Calculated properties

At the r2SCAN+SOC level, negative charge carriers (e⁻) in ZrTi2Pt4Sb4 (I-42m) (remark: The undoped crystal's own electrons and holes change the coefficient by 10 μV/K or more up to 10¹⁹ per cm³ at 900 K, and the second set's often at heavier doping and lower temperature too. Those values hang on the gap, and on giving electrons and holes the same relaxation time. HSE06 gives these bands a gap of 1.40 eV) shows a maximum PF/τ at 300 K of 7.3 ×10¹⁰ W/(m K² s), a maximum PF/τ at 600 K of 20 ×10¹⁰ W/(m K² s) and a maximum PF/τ at 900 K of 30 ×10¹⁰ W/(m K² s).

At the r2SCAN+rVV10 level, calcium metaborate tetrahydrate (Ca[B(OH)4]2) (P-1) shows a heat of formation of -1.78 eV atom⁻¹.